Computed values

BeAlSiO$_3$N in #11 by r²SCAN -> shear modulus 92 GPa, tensile modulus 238 GPa
Bi2O3 in Fd-3m by r²SCAN -> shear modulus 19 GPa, tensile modulus 47 GPa [measured: Bi2O3 (β (tetragonal)): Young's modulus = 90 GPa (490 nm film on fused quartz, (021) oriented, nanoindentation)]
Mg$_{11}$Cu$_2$Sb$_8$ in #2 by r²SCAN -> shear modulus 21 GPa, tensile modulus 55 GPa
Ti$_3$Ru$_2$OsP$_3$ in #38 by r2SCAN+rVV10 -> shear modulus 114 GPa, tensile modulus 296 GPa
Mg$_6$Pd$_3$Sn in #15 by r²SCAN -> shear modulus 32 GPa, tensile modulus 84 GPa
Li$_3$Be$_3$As$_2$P in #63 by r²SCAN -> shear modulus 40 GPa, tensile modulus 96 GPa
BaTi4V6O24 in R-3 by r2SCAN+U -> shear modulus 35 GPa, tensile modulus 81 GPa
Nb$_2$NiTe$_6$ in #12 by r2SCAN+rVV10 -> shear modulus 19 GPa, tensile modulus 50 GPa
BiIr3S6 in P-31c, No. 163 by r²SCAN -> shear modulus 39 GPa, tensile modulus 100 GPa
CsGa$_5$Sb$_6$ in #134 by r2SCAN+rVV10 -> shear modulus 23 GPa, tensile modulus 57 GPa
Cu$_2$GaAlSe$_4$ in #82 by r²SCAN -> shear modulus 32 GPa, tensile modulus 83 GPa
CdMnO$_2$ in #166 by r2SCAN+U -> shear modulus 57 GPa, tensile modulus 153 GPa
MoAlP in #43 by r²SCAN -> shear modulus 94 GPa, tensile modulus 242 GPa
MgTi$_3$N in #221 by r²SCAN -> shear modulus 86 GPa, tensile modulus 216 GPa
PbBiFeTiO$_6$ in #146 by r2SCAN+U -> shear modulus 29 GPa, tensile modulus 80 GPa
MgSiBP$_3$ in #9 by r²SCAN -> shear modulus 56 GPa, tensile modulus 142 GPa
YPt2Be2 in I4/mmm by DFT-LDA -> shear modulus 83 GPa, tensile modulus 209 GPa
Ba$_7$Bi$_6$InO$_{21}$ in #148 by r²SCAN -> shear modulus 68 GPa, tensile modulus 172 GPa
Ta3WSe2 in P4mm by r²SCAN -> shear modulus 32 GPa, tensile modulus 83 GPa
Zr$_3$CuO in #63 by r²SCAN -> shear modulus 69 GPa, tensile modulus 180 GPa
Ag2HgSnTe2Se2 in C2, monoclinic by r2SCAN+rVV10 -> shear modulus 12 GPa, tensile modulus 33 GPa
Mg$_2$In$_2$SeS$_4$ in #164 by r2SCAN+rVV10 -> shear modulus 20 GPa, tensile modulus 53 GPa
GaAlSe$_3$ in #160 by r2SCAN+rVV10 -> shear modulus 25 GPa, tensile modulus 62 GPa
SrHo$_2$PtO$_5$ in #127 by r²SCAN -> shear modulus 51.8 GPa, tensile modulus 140 GPa